Computed values

Within transition-state theory on r2SCAN+rVV10 (no better than guessing on published processes), the initial uptake of Mo(CO)6 with no inhibitor on bare Mo(110) surface against a hydroxylated ZrO$_{2}$(-111) surface of the monoclinic phase, with 4.5 bridging OH per nm² (gas-phase precursor at a pressure of 10 Pa) (remark: this method missed its lab check on sticking probabilities; first steps on ideal surfaces, not a film's selectivity; the limits are for a further step that takes 1 s or no time; this approach missed its lab check on selectivity; uptake on Mo(110) may be too high) is found to have a lower bound on the base-10 logarithm of the uptake rate on Mo(110) relative to ZrO$_{2}$ at 150 °C of 6.6, a lower bound on the base-10 logarithm of the uptake rate on Mo(110) relative to ZrO$_{2}$ at 250 °C of 6.2, a lower bound on the base-10 logarithm of the uptake rate on Mo(110) relative to ZrO$_{2}$ at 350 °C of 5.9, an upper bound on log10 of the uptake-rate ratio, Mo(110) to ZrO$_{2}$, at 150 °C of 9.2, an upper bound on log10 of the uptake-rate ratio, Mo(110) to ZrO$_{2}$, at 250 °C of 8.3 and an upper bound on log10 of the uptake-rate ratio, Mo(110) to ZrO$_{2}$, at 350 °C of 7.7.